DFT results

r2SCAN meta-GGA predicts that the (0 1 0) orthorhombic TlCuHfS3 surface (Cmcm) (Tl termination above 2 S) has a shift of the outer Tl atoms toward the vacuum, relative to the slab midplane of -0.46 Å.
r2SCAN meta-GGA gives the (1 0 0) orthorhombic Gd2CuO4 surface (Cmce) (half a plane of CuO2 termination above Gd) a shift of the outer Cu atoms toward the vacuum, relative to the slab midplane of -0.05 Å and a shift of the outer O atoms toward the vacuum, relative to the slab midplane of -0.35 Å.
r2SCAN meta-GGA predicts that the (0 1 0) orthorhombic BaSi6N8 surface (Imm2) (2 N termination above N) has a shift of the outer N atoms toward the vacuum, relative to the slab midplane of -0.13 Å.
r2SCAN meta-GGA gives the (1 0 1) orthorhombic Tl2Fe3S4 surface (Ibam) (S termination above S) a shift of the outer S atoms toward the vacuum, relative to the slab midplane of 0.10 Å.
r2SCAN meta-GGA gives the (1 0 0) cubic Pb2MgWO6 surface (half a plane of Pb2O2 termination above MgWO4) a shift of the outer O atoms toward the vacuum, relative to the slab midplane of 0.05 Å and a shift of the outer Pb atoms toward the vacuum, relative to the slab midplane of -0.37 Å.
r2SCAN meta-GGA predicts that the (1 0 1) tetragonal FePd2 surface (I4/mmm) (half a plane of Fe termination above Pd) has a shift of the outer Fe atoms toward the vacuum, relative to the slab midplane of -0.27 Å.
r2SCAN meta-GGA predicts that the (1 1 0) fcc La surface (Fm-3m) (La termination above La) has a shift of the outer La atoms toward the vacuum, relative to the slab midplane of -0.12 Å.
r2SCAN meta-GGA gives the (10-10) hexagonal Ta3AlC2 surface (P63/mmc) (half a plane of TaAl termination above TaC) a shift of the outer Ta atoms toward the vacuum, relative to the slab midplane of -0.22 Å and a shift of the outer Al atoms toward the vacuum, relative to the slab midplane of -0.23 Å.
r2SCAN meta-GGA gives the (0 0 1) tetragonal BaIr2P2 surface (I4/mmm) (half a plane of Ba termination above P) a shift of the outer Ba atoms toward the vacuum, relative to the slab midplane of -0.38 Å.
r2SCAN meta-GGA gives the (1 1 -2) monoclinic MgAu4Al surface (C2/m) (MgAu4Al termination above MgAu4Al) a shift of the outer Al atoms toward the vacuum, relative to the slab midplane of -0.06 Å and a shift of the outer Mg atoms toward the vacuum, relative to the slab midplane of 0.07 Å.
r²SCAN+rVV10 gives the (4 0 -1) monoclinic Ag2HfTe3 surface (C2/m) (Te termination above half a plane of Ag and Te) a shift of the outer Te atoms toward the vacuum, relative to the slab midplane of 0.08 Å.
r²SCAN+rVV10 gives the (1 0 -1) monoclinic Na3HoCl6 surface (P21/c) (Cl termination above Cl and Cl) a shift of the outer Cl atoms toward the vacuum, relative to the slab midplane of 0.09 Å.